NaLi2AgI4 (Ama2)
functional: r2SCAN
orientationally averaged effective hole mass (harmonic average): 0.868 m_e
ΔE vs. I-42m order: -1.220 meV atom⁻¹

ordered MnPt5As0.5P0.5 (I4/mmm), spin-restricted
functional: r2SCAN
a: 5.487 Å
c-axis lattice parameter: 14.04 Å
D_calc: 17.02 g/cm³
average nearest-neighbor distance: 2.555 Å

AuSnSb (F-43m)
functional: r²SCAN+D3(BJ)
E_form: 0.0 eV atom⁻¹

C22H18Cl2N2Pd (P-1), at 4 GPa
functional: rVV10
minimum optical phonon frequency ω_min at the Γ point (imaginary modes negative): 67.86 1/cm

AgCuHgSnTe4 (I-4)
functional: SevenNet-0 (machine-learned potential)
volume per atom: 33 Å³/atom

Mg3Pd4Ga2 (P-3m1), (0001) in-plane biaxial strain of -1.2%
functional: HSE12
calculated E_gap: 0.0 eV

Ni3Cu (Pmmn)
functional: MACE-MPA-0 (machine-learned potential)
volume per atom: 11 Å³/atom

rocksalt mercury monoxide
functional: HSE06+D3(BJ)
N(E) within ~0.2 eV of E_F: 0.263 states/eV per atom
⟨v_F⟩: 3.230 10⁵ m/s

Ti4InSnC2 (P-6m2)
functional: WC
remark: doubtful: it includes the strain energy of another functional's geometry
E_form: -0.8 eV atom⁻¹

NbW7 (P4/mmm), [110] axis strained uniaxially by +3.6%
functional: SevenNet-0 (machine-learned potential)
volume per atom: 16 Å³/atom

ordered CdS0.5Se0.5 (R-3m)
functional: SOGGA
E_form: -0.5 eV atom⁻¹

Cs2Sr2PAs (P4mm), -0.75% biaxial strain in the (001) plane
functional: rMS-RPBEl
E(ε) − E(0): 0.490 meV atom⁻¹
average in-plane normal stress (+ tensile, − compressive): -0.236 GPa